Calculated properties

Crystal, Case, Theory, Remark, Result
the reaction CHC(O)O* → CC(O)O* + H* on Ir(100), -, RPBE//rev-vdW-DF2, not checked against measurements, "reaction energy E_rxn, non-interacting separate adsorbates 0.13 eV"
decomposition of adsorbed SiF₂N(CH₃)₂ to adsorbed SiFN(CH₃)₂ and adsorbed F on silicon-terminated HfSi(210) (indexed with b < c < a), -, optB88-vdW//rev-vdW-DF2, not checked against measurements, "reaction energy E_rxn, non-interacting separate adsorbates -0.19 eV"
amorphous Nb2O5, "reaction Nb-O + CH3OH → Nb-OCH3 + H-O of one molecule with one Nb-O bond, at one 1.83 Å bond picked as typical, with the attacked Nb bonded to 5 O, and the leaving O to 2 Nb at an angle of 136° to the bond", r2SCAN+rVV10, this method missed its lab check on reaction energies; a learned potential made the glass; other bonds change too; the search is unsure in glasses with a metal; the attacked bond doesn't fully break; includes a lasting rearrangement of the glass; the search may have missed a lower form, reaction energy relative to the gas-phase molecule and the pristine glass (negative = exothermic) -0.20 eV
the reaction Si2H6* → 2 SiH3* on Mo(110) precovered with 2.3 (Cp) per nm², 1.75 nm² cell, r2SCAN+rVV10//rev-vdW-DF2, not checked against measurements; an adsorbed state may be short-lived; it may split as it lands, "reaction energy E_rxn, non-interacting separate adsorbates -4.71 eV"
otherwise clean GaAs(111)B-2×2, "reaction C2H5* → H* + C2H4(g) (β-hydride elimination; the group's β H atom goes to a surface As atom that is bonded to its site) at two atoms of one trimer (As-C2H5 and bare As), periodic surface cell, 1.66 nm²", r2SCAN+rVV10, not checked against measurements; other bonds change too; the surface rearranged as it relaxed, "net reaction energy to the desorbed, separated products 1.09 eV; ΔE(ads. products), pre-desorption reaction energy 0.85 eV; energy of desorption of the gaseous product 0.24 eV"
reaction Al(iPr-amd)(C2H5)2* → Al(iPr-amd)(C2H5)* + C2H5* on Al-terminated Ni2Al3(10-11), "iPr-amd: N,N'-diisopropylacetamidinate", RPBE//rev-vdW-DF2, this method puts whole depositions too far uphill, "reaction energy E_rxn, non-interacting separate adsorbates -1.21 eV"
Ge(100)-2×1 with the dangling bond of every dimer atom saturated by one Br, "etch step (*Ge)GeBr3 + HBr(g) → *GeH + GeBr4(g) (HBr breaking the last Ge-Ge back bond; once the site has reacted with 2 Br2), supercell cross-section 1.28 nm²", RPBE//r2SCAN+rVV10, not checked against measurements; includes the strain of a crowded layer; may include the relief of strain in an etched pit; other bonds change too, E(separated products) − E(separated reactants) -3.93 eV; energy of the adsorbed products relative to the separated reactants -3.82 eV; desorption energy E_des of the volatile product -0.11 eV
"amorphous Si₄₀O₇₀ (SiOₓ, x = 1.75)", "reaction Si-O + HBr → Si-Br + H-O of one molecule with one Si-O bond, one bond chosen as representative, 1.62 Å long, coordination 4 O at the attacked Si and 2 Si at the leaving O, angle at that O 127°", r2SCAN+rVV10, this method missed its lab check on reaction energies; the glass is a bond-switching model; the attacked bond doesn't fully break, reaction energy relative to the gas-phase molecule and the pristine glass (negative = exothermic) 1.35 eV
"alpha-AlF₃ (011̄2), 5-fold coordinated site", "ligand transfer F* + NbCl5 → Cl* + NbFCl4, which hands Cl to a top Al atom (originally bonded to 5 F), 1.92 nm^2 surface supercell", r2SCAN+rVV10, not checked against measurements; the ligand ends on another atom, reaction energy from the most strongly bound state found to the separated products 2.23 eV
reaction CuCl* → Cu* + Cl* on Al-terminated θ-CuAl₂(001) precovered with 6.2 C₂H₅ per nm², cell cross-section 1.46 nm^2, optB88-vdW//rev-vdW-DF2, this method puts whole depositions too far uphill; the surface itself rearranges; the layer rearranges into a lower form than its reference; an adsorbed atom has sunk below the surface; the layer has a lower arrangement that the search missed, "reaction energy E_rxn, non-interacting separate adsorbates -0.78 eV"
SnO₂ (amorphous), "reaction Sn-O + H2O → Sn-OH + H-O of one molecule with one Sn-O bond, one typical bond, r = 2.04 Å, θ(Sn–O–Sn) = 109°/133° to it, nearest neighbors of attacked Sn: 7 O, of leaving O: 3 Sn", r2SCAN on r2SCAN+rVV10 geometries, the same calculation in r2SCAN+rVV10 missed its lab check on reaction energies; a learned potential made the glass; other bonds change too; the search is unsure in glasses with a metal, reaction energy relative to the gas-phase molecule and the pristine glass (negative = exothermic) 1.24 eV
surface reaction AlH₂Cl* → AlH₂* + Cl* on aluminum-terminated D023-ZrAl₃(110), -, RPBE//rev-vdW-DF2, this method puts whole depositions too far uphill, "reaction energy E_rxn, non-interacting separate adsorbates 0.20 eV"
the reaction Rh(C2H4)2(Cp)* + H* → Rh(C2H4)2* + CpH* on Rh(100), -, RPBE//rev-vdW-DF2, "this method puts whole depositions too far uphill; an adsorbate's ring lies on the surface, and has nearly left its metal", "reaction energy E_rxn, non-interacting separate adsorbates -0.83 eV"
the reaction SiCl* → Cl* + Si* on Ru/Si-terminated CsCl-type RuSi(110) precovered with 6.2 P per nm², 0.97 nm² cell, RPBE//rev-vdW-DF2, not checked against measurements; the surface itself rearranges, "reaction energy E_rxn, non-interacting separate adsorbates 0.82 eV"
the reaction Hf(CH3)* → Hf(CH2)* + H* on Hf/N-terminated HfN(100), -, r2SCAN+rVV10//rev-vdW-DF2, this method puts whole depositions too far uphill, "reaction energy E_rxn, non-interacting separate adsorbates -0.21 eV"
reaction Mo(N(CH3)2)4* + H* → Mo(N(CH3)2)3* + HN(CH3)2* on Si-terminated hexagonal MoSi2(10-11), -, optB88-vdW//rev-vdW-DF2, this method puts whole depositions too far uphill, "reaction energy E_rxn, non-interacting separate adsorbates -1.12 eV"
"elementary step SiCl₃N(C(CH₃)(NCH(CH₃)₂))(CH(CH₃)₂)(ads) → SiCl₂N(C(CH₃)(NCH(CH₃)₂))(CH(CH₃)₂)(ads) + Cl(ads) on NiSi(010) with Ni/Si termination, indexed with axes b < a < c", -, RPBE//rev-vdW-DF2, "not checked against measurements; a lower, chelated state may have been missed; may include a sideways shift of the top layer, which this method favours", "reaction energy E_rxn, non-interacting separate adsorbates -0.62 eV"
Zn₂SiO₄ (amorphous), "reaction Zn-O + HF → Zn-F + H-O of one molecule with one Zn-O bond, lowest value found among bonds of this type", rev-vdW-DF2 on r2SCAN+rVV10 geometries, the same calculation in r2SCAN+rVV10 missed its lab check on reaction energies; a learned potential made the glass; the search is unsure in glasses with a metal; the attacked bond doesn't fully break, reaction energy relative to the gas-phase molecule and the pristine glass (negative = exothermic) -1.45 eV
Si(001) 2x1 (rest of the surface covered with H), "reaction SnH3* + H* → SnH2* + H2(g) (elimination from an adsorbed fragment; the group's H leaves with the other site's H) at the two atoms of one dimer (Si-SnH3 and Si-H), slab area 2.36 nm² per cell", r2SCAN+rVV10, not checked against measurements; the path's product lies well above the lowest, E(separated products) − E(initial state) 2.01 eV
dissociation of adsorbed CH₃OH into adsorbed CH₃ and OH on the Al-terminated NiAl(100) surface, -, rev-vdW-DF2, not checked against measurements, "reaction energy E_rxn, non-interacting separate adsorbates -2.28 eV"
the reaction HCOOH* → HCO* + OH* on Ru(0001) precovered with 1.3 hfac per nm², "1.59 nm² cell, hfac: hexafluoroacetylacetonate", rev-vdW-DF2, not checked against measurements; an adsorbed state may be short-lived, "reaction energy E_rxn, non-interacting separate adsorbates -0.34 eV"
CH₃CH(CH₃)O(ads) → CH₃C(CH₃)O(ads) + H(ads) on the Pt(111) surface, -, optB88-vdW//rev-vdW-DF2, not checked against measurements, "reaction energy E_rxn, non-interacting separate adsorbates -0.44 eV"
CH₃CH₂CH₂C* → CH₃CH₂CHC* + H* on the Si/Ti-terminated C54-TiSi₂(131) surface (lattice parameters a < b < c), -, r2SCAN+rVV10//rev-vdW-DF2, not checked against measurements, "reaction energy E_rxn, non-interacting separate adsorbates 0.26 eV"
amorphous HfO₂ surface with 6.7 OH groups per square nanometer, "reaction O-H* + AlMe2Cl → O-AlMeCl* + CH4 (first ligand exchange), slab area 1.19 nm² per cell", r2SCAN+rVV10, not checked against measurements; one patch of a glass that a learned potential made, reaction energy from separated reactants to separated products at the most favorable site found -3.44 eV
"dissociation of adsorbed ZrI into adsorbed Zr and I on Si-terminated ZrSi₂(021), lattice axes ordered c < a < b", -, RPBE//rev-vdW-DF2, this method puts whole depositions too far uphill, "reaction energy E_rxn, non-interacting separate adsorbates 0.68 eV"
amorphous Ta2O5, "reaction Ta-O + H2S → Ta-SH + H-O of one molecule with one Ta-O bond, at one 1.84 Å bond picked for a low transition state, with the attacked Ta bonded to 6 O, and the leaving O to 2 Ta at an angle of 141° to the bond", rev-vdW-DF2 on r2SCAN+rVV10 geometries, the same calculation in r2SCAN+rVV10 missed its lab check on reaction energies; a learned potential made the glass; other bonds change too; the search is unsure in glasses with a metal; the attacked bond doesn't fully break, reaction energy relative to the gas-phase molecule and the pristine glass (negative = exothermic) 0.60 eV
dissociation of adsorbed CH₂CHCH₂ into adsorbed CH₂CHCH and H on AlCl-precovered Al/Rh-terminated RhAl(110) (5.9 AlCl/nm²), cell cross-section 1.01 nm^2, r2SCAN+rVV10//rev-vdW-DF2, not checked against measurements; an adsorbed state may be short-lived, "reaction energy E_rxn, non-interacting separate adsorbates 0.85 eV"
bare bixbyite In₂O₃(111) slab, "etch step *InCl + HCl(g) → *InCl-Cl + H (on 1 O) (HCl splitting its H-Cl bond; once the site has reacted with 1 HCl), supercell cross-section 1.78 nm²", r2SCAN+rVV10, not checked against measurements; other bonds change too; the product isn't quite the equation's, energy of the product state with respect to the non-interacting reactants -1.29 eV
LiF(100), "ligand transfer F* + SiHCl(CH3)2 → H* + SiFCl(CH3)2, which hands H to a top Li atom (originally bonded to 5 F), 1.18 nm^2 surface supercell", rev-vdW-DF2//r2SCAN+rVV10, not checked against measurements; a surface atom is also pulled from its site; the product has a lower form, "E_rxn, isolated reactants to isolated products 2.98 eV; ΔE_des of the gaseous product 0.69 eV"
amorphous InGaZnO₄ surface with 6.9 OH groups per square nanometer, "reaction OH* + H2S → SH* + H2O (surface group's replacement), slab area 1.16 nm² per cell", rev-vdW-DF2//r2SCAN+rVV10, not checked against measurements; one patch of a glass that a learned potential made; other bonds change too, "E(separated products) − E(separated reactants) -0.08 eV; ΔE (separated reactants → adsorbed products, before desorption) -1.03 eV; volatile by-product desorption energy 0.95 eV"
"monolayer MoS2, with one top S in 16 missing", "reaction ZnEt2 → ZnEt* + Et* (dissociative adsorption), periodic surface cell, 1.40 nm²", rev-vdW-DF2//r2SCAN+rVV10, not checked against measurements; a structure isn't fully relaxed, "overall reaction energy, from the separated reactants to the product 0.64 eV"
the reaction CCHCHCC* → CHCHCC* + C* on Al/Ru-terminated RuAl(110), -, optB88-vdW//rev-vdW-DF2, not checked against measurements, "reaction energy E_rxn, non-interacting separate adsorbates 0.26 eV"